crystal  case  functional  remark  O K-edge absorption threshold (taken at a cross-section of 0.25 Mb) [eV]  O K-edge XAS centroid (528–548 eV) [eV]  photon energy of the 1st of 3 absorption maxima at the oxygen K edge [eV]  energy position of oxygen K-edge XANES peak 2 of 3 [eV]  energy position of peak 3 of 3 in the O K-edge absorption spectrum [eV]
am-InGaZnO4  O atom (neighbours Zn at 1.93 Å (which has 4 O), In at 2.06 Å (6 O), In at 2.12 Å (5 O)), quenched, defect-free, sample ID 2, 1 eV broadening applied, energy calibrant: measured ZnO peak  r²SCAN with half a core hole  such values missed their lab check; a learned potential made the glass  531.08  538.46  533.9  537.9  546.3